{"formula": "SrAl2TiO6 (strontium aluminum titanium oxide)", "sg": "C2/c", "case": "(0 0 1) surface plane, 8.3 Å thick film", "xc": "PBEsol", "ionization energy [eV]": 5.9}
{"formula": "Y2Se3 (yttrium selenide)", "sg": "Fddd", "case": "(0 0 1) surface plane, 6.0 Å thick film", "xc": "HSE06", "ionization energy [eV]": 5.5}
{"formula": "Ge1 Mg1 O3", "case": "(110)-oriented slab, with a thickness of about 8 Å", "xc": "PBEsol", "ionization energy [eV]": 6.2}
{"formula": "(1 0 0)-oriented As1 Ru1 Se1 surface", "sg": "P21", "case": "11.2 Å thick film", "xc": "r²SCAN+rVV10", "ionization energy [eV]": 5.3}
{"formula": "Br2 F1 Y1", "sg": "P63/mmc", "case": "freestanding sheet, 1-layer-thick film", "xc": "rev-vdW-DF2", "ionization energy [eV]": 7.6}
{"formula": "BaVF6 (barium vanadium fluoride)", "sg": "R-3m", "case": "(11-20) surface plane, 3.7 Å thick film", "xc": "HISS", "ionization energy [eV]": 9.3}
{"formula": "SnTiO3 (tin titanium oxide)", "case": "neutral tin vacancy in a sheet, 30 atoms/cell", "xc": "r2SCAN", "remark": "doubtful", "ionization energy [eV]": 6.1}
{"formula": "TiPtSe4 (titanium platinum selenide)", "sg": "C2/m", "case": "freestanding sheet, number of layers: 2", "xc": "r²SCAN+D3(BJ)", "ionization energy [eV]": 5.6}
{"formula": "N2 O6 Pd1", "case": "neutral oxygen vacancy (site 1 of 3) in a sheet, 36 atoms/cell", "xc": "PBEsol", "remark": "doubtful", "ionization energy [eV]": 7.0}
{"formula": "InGaSTe", "case": "sheet", "xc": "HSE06", "remark": "doubtful", "ionization energy [eV]": 6.5}
{"formula": "(0 1 0)-oriented Al1 Ga1 S1 Se2 surface", "sg": "Cc", "case": "5.7 Å thick film", "xc": "PBEsol+D3(BJ)", "ionization energy [eV]": 5.7}
{"formula": "HgP2 (mercury phosphide)", "sg": "P43212", "case": "(1 0 0) surface plane, 7.9 Å thick film", "xc": "PBEsol", "ionization energy [eV]": 4.7}
{"formula": "Pb3Sn2SeTe4", "sg": "I4/mmm", "case": "(100) surface, 4.5 Å film", "xc": "r2SCAN", "ionization energy [eV]": 4.9}
{"formula": "BaAgP (barium silver phosphide)", "sg": "P63/mmc", "case": "(11-20) surface plane, 11.1 Å thick film", "xc": "r2SCAN", "ionization energy [eV]": 3.4}
{"formula": "KCuTe (potassium copper telluride)", "sg": "P63/mmc", "case": "(11-20) surface plane, 4.4 Å thick film", "xc": "r2SCAN", "ionization energy [eV]": 4.1}
{"formula": "RbNiBr3", "sg": "P63/mmc", "case": "(10-10) surface, 12.5 Å film", "xc": "HSE06", "remark": "not the ground state", "ionization energy [eV]": 6.2}
{"formula": "In2Te5 (indium telluride)", "sg": "C2/m", "case": "freestanding sheet, number of layers: 3", "xc": "rVV10", "ionization energy [eV]": 5.1}
{"formula": "(11-20)-oriented As4 B1 Ga2 In1 surface", "sg": "R3m", "case": "7.8 Å thick film", "xc": "HSE06", "ionization energy [eV]": 5.2}
{"formula": "B2 C8 Cu1 N8", "case": "freestanding sheet", "xc": "r²SCAN+D4", "ionization energy [eV]": 9.0}
{"formula": "MgMn2O8", "sg": "P-3m1", "case": "sheet, 1 layer", "xc": "LDA+U", "ionization energy [eV]": 8.5}
{"formula": "Tl4ZrTe4", "sg": "C2/m", "case": "(110) surface, 16.2 Å film", "xc": "HISS+SOC", "ionization energy [eV]": 4.8}
{"formula": "Cl1 S1 Sc1", "sg": "Pmmn", "case": "freestanding sheet, 1-layer-thick film", "xc": "TASK", "ionization energy [eV]": 7.2}
{"formula": "(11-20)-oriented Br2 I1 Na1 surface", "sg": "P63/mmc", "case": "11.5 Å thick film", "xc": "HSE06", "ionization energy [eV]": 6.7}
{"formula": "BaCaGe (barium calcium germanide)", "sg": "Pnma", "case": "(1 0 0) surface plane, 4.2 Å thick film", "xc": "r²SCAN+SOC", "ionization energy [eV]": 2.3}